Computed values

According to transition-state theory on r2SCAN+rVV10, the reaction Si-H + HBr → Si-Br + H2 of one molecule with one Si-H bond in Si40C44H60 model of a-SiC:H at 42 at% H (representative Si–H bond (1.48 Å) at an Si with 1 H, 1 C and 2 Si neighbours, the leaving H having 1 Si neighbours) (remark: not checked against measurements; the glass is a bond-switching model; other bonds change too; the highest of 2 saddles; includes a lasting rearrangement of the glass; a higher saddle may lie on the way; no tunnelling or back reaction) has a common logarithm of the rate per bond in s⁻¹ at sorption equilibrium with 1 bar of gas at 400 °C of -8.2 and a common logarithm of the rate per bond in s⁻¹ at sorption equilibrium with 1 bar of gas at 900 °C of -2.2.
According to transition-state theory on r2SCAN+rVV10, the reaction Si-O + CH3OH → Si-OCH3 + H-O of one molecule with one Si-O bond in La2Si2O7 in non-crystalline form (site selected as typical, Si–O distance 1.66 Å, first shell of 4 O for the attacked Si and 2 Si for the leaving O, Si–O–Si = 118°) (remark: not checked against measurements; a learned potential made the glass; other bonds change too; may be several orders of magnitude too high; the search is unsure in glasses with a metal; no tunnelling or back reaction) has a common logarithm of the rate per bond in s⁻¹ at sorption equilibrium with 1 bar of gas at 25 °C of -40.0.
At the transition-state theory on r2SCAN+rVV10 level, the reaction Si-H + CH3OH → Si-OCH3 + H2 of one molecule with one Si-H bond in a-Si:H supercell of composition H12Si108 (hydrogen atomic fraction 10%) (at one representative 1.5 Å bond, attacked Si with bond lengths Si–H 1.50 Å and Si–Si 2.38, 2.39 and 2.41 Å, leaving H bonded to 1 Si) (remark: not checked against measurements; a learned potential made the glass; some cells of the glass have a lower form; may be several orders of magnitude too high; no tunnelling or back reaction) shows a common logarithm of the rate per bond in s⁻¹ at sorption equilibrium with 1 bar of gas at 25 °C of -34.5.